According to r2SCAN shifted to the HSE06 gap, Ag$_{2}$W$_{2}$O$_{7}$ (silver pyrotungstate) [C2/m, No. 12] has a long-wavelength index of refraction of 2.08, a high-frequency dielectric constant of 4.35, a n(589 nm) of 2.18, a static electronic birefringence of 0.174, a birefringence at 589 nm of 0.216 and an Abbe number of 14.
According to r2SCAN shifted to the HSE06 gap, Ba4AgF10 [R-3m] has a long-wavelength index of refraction of 1.61, a high-frequency dielectric constant of 2.59, a n(589 nm) of 1.77, a static electronic birefringence of 0.051, a birefringence at 589 nm of 0.262 and an E$_{onset}$ (direct absorption, α = 1/μm) of 1.98 eV.
According to r2SCAN shifted to the HSE06 gap, BaBr$_{2}$·H$_{2}$O [Pnma, No. 62] has a long-wavelength index of refraction of 1.77, a high-frequency dielectric constant of 3.14, a n(589 nm) of 1.80, a static electronic birefringence of 0.012, a birefringence at 589 nm of 0.012 and an Abbe number of 36.
According to r2SCAN+rVV10 shifted to the HSE06 gap, OsCs$_{2}$O$_{2}$Br$_{4}$ [I4/mmm, No. 139] has a long-wavelength index of refraction of 1.94, a high-frequency dielectric constant of 3.76, a n(589 nm) of 2.02, a static electronic birefringence of 0.077, a birefringence at 589 nm of 0.087 and an Abbe number of 15.
According to r2SCAN+rVV10 shifted to the HSE06 gap, CdCaCs$_{2}$P$_{2}$ [P$\bar{4}$m2, No. 115] has a long-wavelength index of refraction of 2.60, a high-frequency dielectric constant of 6.73, a n(589 nm) of 3.01, a static electronic birefringence of 0.077, a birefringence at 589 nm of 0.076 and an E$_{onset}$ (direct absorption, α = 1/μm) of 1.90 eV.
According to r2SCAN shifted to the HSE06 gap, apatite-type NaSr$_{3}$YP$_{3}$O$_{12}$F [P$\bar{3}$, No. 147] has a long-wavelength index of refraction of 1.64, a high-frequency dielectric constant of 2.70, a n(589 nm) of 1.66, a static electronic birefringence of 0.011, a birefringence at 589 nm of 0.011 and an Abbe number of 74.
At the r2SCAN+rVV10 shifted to the HSE06 gap level, ScSiTe$_{3}$ [P$\bar{3}$1m, No. 162] shows a long-wavelength index of refraction of 3.03, a high-frequency dielectric constant of 9.16, a n(589 nm) of 3.73, a static electronic birefringence of 0.383, a birefringence at 589 nm of 0.726 and an E$_{onset}$ (direct absorption, α = 1/μm) of 1.80 eV.
At the r2SCAN shifted to the HSE06 gap level, Mg(BF4)F [C2/c] shows a long-wavelength index of refraction of 1.33, a high-frequency dielectric constant of 1.78, a n(589 nm) of 1.34, a static electronic birefringence of 0.004, a birefringence at 589 nm of 0.004 and an Abbe number of 150.
At the r2SCAN+rVV10 shifted to the HSE06 gap level, C$_{18}$H$_{15}$N$_{5}$O [P$\bar{1}$, No. 2] shows a long-wavelength index of refraction of 1.89, a high-frequency dielectric constant of 3.58, a n(589 nm) of 2.00, a static electronic birefringence of 0.524, a birefringence at 589 nm of 0.654 and an Abbe number of 9.6.
According to r2SCAN shifted to the HSE06 gap, CdZn(SCN)$_{4}$ (cadmium zinc thiocyanate) [I$\bar{4}$, No. 82] has a long-wavelength index of refraction of 1.89, a high-frequency dielectric constant of 3.56, a n(589 nm) of 1.94, a static electronic birefringence of 0.132, a birefringence at 589 nm of 0.151 and an Abbe number of 23.
At the r2SCAN shifted to the HSE06 gap level, Li10Mg4O9 [P42/nmc] shows a long-wavelength index of refraction of 1.63, a high-frequency dielectric constant of 2.66, a n(589 nm) of 1.65, a static electronic birefringence of 0.009, a birefringence at 589 nm of 0.010 and an Abbe number of 45.
At the r2SCAN+rVV10 shifted to the HSE06 gap level, PdFr$_{2}$I$_{2}$Cl$_{4}$ [I4/mmm, No. 139] shows a long-wavelength index of refraction of 2.58, a high-frequency dielectric constant of 6.67, a static electronic birefringence of 1.342, a birefringence at 589 nm of 1.477, an E$_{onset}$ (direct absorption, α = 1/μm) of 1.86 eV and a computed energy difference ΔE (absorption onset minus band gap) of 0.26 eV.